Calculations on CsCl-type MgPd (#221) with PBEsol yield a ρ_calc of 7.001 g/cm3, a mean nearest-neighbor separation of 2.721 Å, a cell length a of 3.142 Å and a Pd-site bond length averaged over the 8 nearest neighbours of 2.721 Å. Measurements on it find a = 3.12 Å (B2). With optB88-vdW, we obtain for La₄P₃Te (#221) a V/N of 29.6 Å³/atom. Calculations on ordered Mg₀.₅Zn₀.₅Se (#156) with GW (G0W0@PBE) yield a calculated VBM–CBM gap of 2.90 eV. Calculations on ZnSe (uniaxial [001] strain of -0.8%) with HSE06@PBE yield a calculated VBM–CBM gap of 2.37 eV. Experimentally, unstrained ZnSe (sphalerite, F-43m) has a band gap of 2.58 eV (at Γ). With WC, we obtain for LuAuGe (#186) (remark: doubtful: it includes the strain energy of another functional's geometry) a ΔEf of -0.80 eV atom⁻¹. With GW (G0W0@PBE), we obtain for Na3As-type Li₃P (+1.5% (112̄0) biaxial strain) a calculated VBM–CBM gap of 1.44 eV. With PBE+SOC, we obtain for B2 VRu (#221) a ΔEf of -0.21 eV atom⁻¹. With LDA, we obtain for InAl₂Sb₂As (#119) a mh* (harmonic average over directions) of 0.090 mₑ.